DFT results

CrSb2 [P-1]; r²SCAN; states at Fermi level with spin-orbit coupling: 0.17 per eV per atom
Ba2PtAl2 [R-3m]; r²SCAN; states at Fermi level with spin-orbit coupling: 0.61 per eV per atom
IrBr2Cl2 [P2/m]; r2SCAN+rVV10; states at Fermi level with spin-orbit coupling: 0.41 per eV per atom
Y8PtAg2 [C2/m]; r²SCAN; states at Fermi level with spin-orbit coupling: 0.67 per eV per atom